Computed values

According to r2SCAN+rVV10, an isolated slab with 8 metal-atom layers built from bulk ferroelectric Pca21 ZrO₂ in the (011) orientation (P ∥ c, 3 H₂O(ads) per face, 38 Å² cell) (remark: not checked against measurements) has a mean bond length of O bound to 3 cations (at the polarization's positive face) of 2.10 Å, a mean Bader charge of O bound to 3 cations (at the polarization's positive face) of -1.31 e, a mean bond length of OH bound to 1 cation (at the polarization's positive face) of 2.11 Å, a mean Bader charge of OH bound to 1 cation (at the polarization's positive face) of -0.70 e, a mean bond length of OH bound to 2 cations (at the polarization's positive face) of 2.20 Å and a mean Bader charge of OH bound to 2 cations (at the polarization's positive face) of -0.72 e.

According to r2SCAN+rVV10, an isolated slab with 8 metal-atom layers built from bulk ferroelectric Pca21 HfO₂ in the (110) orientation (polar axis [001], 3 added O (peroxo) per side per 36 Å² cell) (remark: not checked against measurements) has a mean bond length of O bound to 3 cations (at the face with the higher vacuum level) of 2.06 Å, a mean Bader charge of O bound to 3 cations (at the face with the higher vacuum level) of -1.29 e, a mean bond length of peroxide O bound to 1 cation (at the face with the higher vacuum level) of 1.97 Å, a mean Bader charge of peroxide O bound to 1 cation (at the face with the higher vacuum level) of -0.61 e, a mean bond length of peroxide O bound to 2 cations (at the face with the higher vacuum level) of 2.17 Å and a mean Bader charge of peroxide O bound to 2 cations (at the face with the higher vacuum level) of -0.64 e.

At the r2SCAN+rVV10 level, an isolated slab with 8 metal-atom layers built from bulk ferroelectric Pca21 Hf₀.₅Zr₀.₅O₂ in the (111) orientation (polarization along c, alternating Hf and Zr planes, 4 O per 45 Å² cell on each surface replaced by 2 F each) (remark: not checked against measurements) shows a mean bond length of O bound to 3 cations (at the polarization's positive face) of 2.09 Å, a mean Bader charge of O bound to 3 cations (at the polarization's positive face) of -1.28 e, a mean bond length of O bound to 4 cations (at the polarization's positive face) of 2.23 Å and a mean Bader charge of O bound to 4 cations (at the polarization's positive face) of -1.34 e.